Relaxed structures from a DFT study of atomic O adsorbed on Ni-terminated δ-Ni2Si(100) (axes b < a < c) precovered with 13.4 Si per nm²

They can include metastable forms and reference structures, such as a clean host or a free molecule. Learned potentials proposed many of the starting structures, and made any amorphous part.

A slab (Ni48OSi38), relaxed in rev-vdW-DF2 with the first 32 atoms held:
87
Lattice="10.2355 0 0 -0.551 10.2207 0 0 0 22.5" pbc="T T F"
Ni 0.311 1.679 6
Ni 7.85 4.234 6
Ni 5.154 6.789 6
Ni 2.457 9.344 6
Ni 4.737 0.949 6.646
Ni 2.041 3.504 6.646
Ni 9.58 6.059 6.646
Ni 6.883 8.614 6.646
Si 9.008 0.055 6.872
Si 6.311 2.61 6.872
Si 3.615 5.165 6.872
Si 0.918 7.72 6.872
Si 2.542 1.332 7.232
Si -0.155 3.887 7.232
Si 7.384 6.443 7.232
Si 4.687 8.998 7.232
Ni 8.507 2.226 7.459
Ni 5.81 4.782 7.459
Ni 3.114 7.337 7.459
Ni 0.417 9.892 7.459
Ni 6.777 0.401 8.104
Ni 4.081 2.956 8.104
Ni 1.384 5.511 8.104
Ni 8.923 8.067 8.104
Ni 0.762 2.154 8.508
Ni 8.3 4.709 8.508
Ni 5.604 7.264 8.508
Ni 2.907 9.819 8.508
Ni 9.268 0.329 9.154
Ni 6.571 2.884 9.154
Ni 3.874 5.439 9.154
Ni 1.178 7.994 9.154
Si 4.999 1.221 9.292
Si 2.3 3.78 9.288
Si 9.838 6.336 9.296
Si 7.147 8.893 9.331
Si 8.767 2.495 9.734
Si 6.075 5.066 9.693
Si 3.37 7.612 9.728
Si 0.686 10.171 9.686
Ni 2.806 1.612 9.903
Ni 0.104 4.159 9.91
Ni 7.65 6.729 9.91
Ni 4.943 9.268 9.918
Ni 7.234 0.875 10.611
Ni 4.57 3.459 10.638
Ni 1.83 6.01 10.603
Ni 9.424 8.594 10.664
Ni 0.281 1.572 11.101
Ni 7.761 4.199 11.081
Ni 5.125 6.725 11.072
Ni 2.358 9.287 11.105
Ni 4.699 0.933 11.559
Ni 2.035 3.459 11.555
Ni 9.529 6.054 11.564
Ni 6.853 8.564 11.618
Si 3.561 5.107 11.933
Si 6.236 2.553 11.988
Si 0.861 7.654 12.019
Si 8.409 10.203 11.994
Si 2.479 1.254 12.128
Si 7.3 6.376 12.13
Si -0.18 3.856 12.151
Si 4.636 8.966 12.162
Ni 8.492 2.231 12.446
Ni 3.135 7.302 12.514
Ni 5.749 4.756 12.671
Ni 0.41 9.857 12.753
Ni 1.319 5.447 13.045
Ni 6.724 0.33 13.061
Ni 3.929 2.765 13.224
Ni 8.811 7.933 13.221
Si 0.114 1.527 13.899
Si 7.656 4.046 13.886
Si 2.342 9.116 13.906
Si 9.375 5.826 14.04
Si 4.613 0.71 14.073
Si 1.82 3.329 14.052
Si 6.869 8.587 14.21
Si 4.747 6.229 14.25
Si 8.055 1.778 14.68
Si 2.485 6.819 14.718
Si 5.231 3.898 14.841
O 5.824 7.387 14.755
Si -0.29 9.206 14.873
Si 6.535 0.205 15.527
Si 0.977 5.15 15.467

A slab (Ni48OSi38), relaxed in rev-vdW-DF2 with the first 32 atoms held:
87
Lattice="10.2355 0 0 -0.551 10.2207 0 0 0 22.5" pbc="T T F"
Ni 0.311 1.679 6
Ni 7.85 4.234 6
Ni 5.154 6.789 6
Ni 2.457 9.344 6
Ni 4.737 0.949 6.646
Ni 2.041 3.504 6.646
Ni 9.58 6.059 6.646
Ni 6.883 8.614 6.646
Si 9.008 0.055 6.872
Si 6.311 2.61 6.872
Si 3.615 5.165 6.872
Si 0.918 7.72 6.872
Si 2.542 1.332 7.232
Si -0.155 3.887 7.232
Si 7.384 6.443 7.232
Si 4.687 8.998 7.232
Ni 8.507 2.226 7.459
Ni 5.81 4.782 7.459
Ni 3.114 7.337 7.459
Ni 0.417 9.892 7.459
Ni 6.777 0.401 8.104
Ni 4.081 2.956 8.104
Ni 1.384 5.511 8.104
Ni 8.923 8.067 8.104
Ni 0.762 2.154 8.508
Ni 8.3 4.709 8.508
Ni 5.604 7.264 8.508
Ni 2.907 9.819 8.508
Ni 9.268 0.329 9.154
Ni 6.571 2.884 9.154
Ni 3.874 5.439 9.154
Ni 1.178 7.994 9.154
Si 5.001 1.225 9.31
Si 2.307 3.784 9.302
Si 9.843 6.334 9.296
Si 7.139 8.891 9.294
Si 8.761 2.507 9.743
Si 6.072 5.063 9.675
Si 3.376 7.604 9.729
Si 0.69 10.17 9.682
Ni 2.814 1.618 9.907
Ni 0.107 4.162 9.919
Ni 7.647 6.718 9.911
Ni 4.939 9.262 9.927
Ni 7.217 0.891 10.599
Ni 1.873 5.992 10.622
Ni 9.408 8.584 10.641
Ni 4.587 3.506 10.688
Ni 0.291 1.575 11.076
Ni 7.692 4.191 11.137
Ni 5.096 6.65 11.092
Ni 2.364 9.29 11.095
Ni 4.688 0.916 11.577
Ni 2.038 3.463 11.564
Ni 9.523 6.032 11.559
Ni 6.853 8.561 11.559
Si 6.213 2.549 12.046
Si 0.847 7.66 11.954
Si 8.402 10.193 11.973
Si 2.467 1.259 12.121
Si 3.558 5.086 12.103
Si 7.298 6.377 12.139
Si -0.175 3.844 12.162
Si 4.658 8.95 12.187
Ni 8.515 2.198 12.424
Ni 3.112 7.34 12.546
Ni 0.39 9.866 12.732
Ni 5.756 4.788 12.897
Ni 6.729 0.349 13.041
Ni 1.336 5.457 13.046
Ni 3.907 2.799 13.225
Ni 8.809 7.932 13.2
Si 7.776 4.047 13.788
Si 0.066 1.525 13.924
Si 5.034 6.75 13.909
Si 2.29 9.156 13.902
Si 9.419 5.854 14.043
Si 4.576 0.727 14.066
Si 1.774 3.347 14.073
Si 6.732 8.489 14.067
Si 7.966 1.778 14.683
Si 2.451 6.844 14.746
Si 5.34 3.57 14.877
Si -0.302 9.214 14.852
O 4.037 6.583 15.274
Si 6.471 0.111 15.479
Si 0.959 5.194 15.508
